TlCu2Te2 in I4/mmm, tetragonal by r2SCAN meta-GGA => mean Bader basin volume (Tl) 30.5 Å³, mean Bader basin volume (Cu) 14.3 Å³, mean Bader basin volume (Te) 33.0 Å³
SrMgSb2 in I4/mmm, tetragonal by r2SCAN+rVV10 => nearest neighbours (Mg–Sb) 2.87 Å, nearest neighbours (Sb–Sb) 3.16 Å, nearest neighbours (Sr–Sb) 3.42 Å
Y3Al3Sn2 in Cmcm, orthorhombic by r2SCAN meta-GGA => unscreened plasma energy of free electrons 2.87 eV, least unscreened plasma energy over polarisations 2.26 eV, lowest plasmon 13.98 eV, sunlight absorbed by an opaque piece 44 %, daylight through a 10 nm film 24 %, width of hyperbolic range 0.00 eV
YNbIr2Sb2 in Pmn21, orthorhombic by r2SCAN meta-GGA => bulk over shear modulus 2.12, longitudinal sound speed 4.71 km/s, transverse sound speed 2.54 km/s, mean sound speed 2.83 km/s, Debye temperature 303 K, minimum lattice thermal conductivity 0.70 W/(m K)